DFT results

Within HSE06, the neutral Au interstitial in Ta2O5 (Cmmm) (28 atoms per supercell) is found to have a theoretical maximum bandgap in the neighbourhood of the Fermi energy of 2.888 eV and a theoretical E_LUMO − E_HOMO of 0.000 eV. In the lab, undoped Ta2O5 (phase not stated) shows a band gap of 4.2 eV (300 K). Zr substituting for W (11-fold site) in WAl3 (C2/m) (12.5% Zr) was studied in r²SCAN+SOC, where its electronic DOS in a window of about ±0.4 eV centered on the Fermi energy equals 0.264 states/eV per atom. A Si-for-Ga substitution (4-fold site) in Ba2Au4ZnGa3 (C222) (on 1 of 9 sublattice sites) was studied in vdW-DF-cx (remark: doubtful: it includes the strain energy of another functional's geometry), where its substitution energy equals 0.09 eV. SnGeC5Si (I-4) was studied in HSE06, where its theoretical E_gap equals 1.78 eV. Within SevenNet-l3i5 (machine-learned potential), C substituting for O in RuO2 (P42/mnm) (1 in 16) is found to have a substitution energy of 3.53 eV. Within OFR2, the (101) surface of LaPd4In2 (I4/mmm) (13.1 Å film) is found to have an electronic DOS in a window of about ±0.2 eV centered on the Fermi energy of 0.485 states/eV per atom. TiFeP (Pnma) was studied in PBEsol, where its electronic DOS in a window of about ±0.4 eV centered on the Fermi energy equals 0.729 states/eV per atom. A neutral missing Sb atom (site 5 of 6) in a sheet of Sb6S4Se2Te3 (30 atoms per supercell) was studied in r2SCAN (remark: doubtful), where its electron work function equals 4.62 eV. A vanadium-for-Nb substitution in a sheet of NbOBr2 (on 1 of 8 sublattice sites) was studied in r2SCAN, where its IP equals 5.95 eV. Within HSE06, Sc3Mn2PdGe3 (Amm2) (remark: not the ground state) is found to have a net magnetic moment μ of 0.89 μ_B/atom. LaAuCu2 (Cmcm) was studied in TM, where its electronic DOS in a window of about ±0.4 eV centered on the Fermi energy equals 0.546 states/eV per atom. Within r2SCAN, a Te-for-In substitution in delafossite AgInO2 (R-3m) (on 1 of 7 sublattice sites) (remark: doubtful) is found to have a substitution energy of 4.03 eV. Within PBEsol, a Zn-for-Cu substitution (11-fold site) in BaCu8P4 (P-1) (on 1 of 16 sublattice sites) is found to have an electronic DOS in a window of about ±0.4 eV centered on the Fermi energy of 0.277 states/eV per atom. Within HSE06, the TaSi2C3(110) surface (Cmc21) (14.8-Å-thick slab) is found to have a theoretical E_gap of 0.00 eV. La2YIn3Se4S2 (P-1) was studied in PBEsol, where its effective mass of electrons equals 0.91 mₑ. Within LDA, ordered MgAg2Sn0.5Ge0.5Se4 (C2) (remark: doubtful: it includes the strain energy of another functional's geometry) is found to have a ΔH_f of -0.40 eV/atom. Within HISS, the (100) surface of SrCo2Ga2 (P4/nmm) (4.2 Å film) (remark: doubtful) is found to have an electron work function of 2.69 eV. A vanadium-for-Hf substitution in Ti2Hf2MoC5 (R-3m) (on 1 of 8 sublattice sites) was studied in PET-MAD-S 1.6 (machine-learned potential), where its substitution energy equals 1.16 eV. Within r2SCAN, a neutral H interstitial in CaCu2Al (R-3m) (32-atom cell) is found to have a maximum displacement of a host atom from its unrelaxed position of 0.164 angstrom. B2 IrAl was studied in PBEsol (remark: doubtful), where its electronic DOS in a window of about ±0.4 eV centered on the Fermi energy equals 0.368 states/eV per atom. Within LDA, the InGaNAs(11-20) surface (R3m) (7.4-Å-thick slab) is found to have a CBM depth below vacuum of 4.62 eV. Within PBEsol, FePd3Ni2 (P2/m) (remark: doubtful: it relaxed to a cell whose proportions differ from the given one's by over 8%) is found to have a K_0 of 206 GPa. the Rh4Pt5(110) surface (I4/mmm) (11.6-Å-thick slab) was studied in PBEsol, where its electron work function equals 5.56 eV. the MgPd2(001) surface (Pnma) (12.2-Å-thick slab) was studied in LDA (remark: doubtful), where its electronic DOS in a window of about ±0.2 eV centered on the Fermi energy equals 0.487 states/eV per atom. Within rev-vdW-DF2, the (100) surface of CaRuAsF (P4/nmm) (4.0 Å film) is found to have a CBM depth below vacuum of 4.14 eV. Mn3Fe2Ge3 (P63/mcm) was studied in rMS-RPBEl, where its net magnetic moment μ equals 1.59 μ_B/atom. Within PBEsol, Na substituting for Mo in MoP (P3m1) (1 in 18) is found to have an electronic DOS in a window of about ±0.4 eV centered on the Fermi energy of 0.389 states/eV per atom. Within HSE06, Cs2Mn3Se4 (Ibam) (remark: not the ground state) is found to have a theoretical maximum bandgap in the neighbourhood of the Fermi energy of 2.457 eV, a theoretical E_LUMO − E_HOMO of 2.457 eV and a maximum local spin moment of 4.591 Bohr magnetons. Within r2SCAN, a neutral missing Ge atom (next to 2 Ge, 2 Mo and 2 Ti) in TiMo3Ge7Si (Pm) (24 atoms per supercell) is found to have an electronic DOS in a window of about ±0.4 eV centered on the Fermi energy of 0.489 states/eV per atom. Si11Ge (C2) was studied in Tersoff (force field), where its atomic volume equals 19.2 Å^3/atom. Within PBEsol, the VW(001) surface (Imma) (8.7-Å-thick slab) is found to have an electronic DOS in a window of about ±0.2 eV centered on the Fermi energy of 0.885 states/eV per atom. Within EV93, a film, in (110) orientation, of Ta3Pt4 (ca. 7 Å thick) is found to have a theoretical E_gap of 0.00 eV.